Computed values

| Formula | Space group | Method | Result |
|---|---|---|---|
| Li₄TeI₂ | R3̄m | r2SCAN | electronic permittivity 3.56 |
| LaLuAl2O6 | R3 | r2SCAN | electronic permittivity 4.10; lowest optical vibration at Γ 102 cm⁻¹; highest vibration at Γ, with the longitudinal shift 762 cm⁻¹ |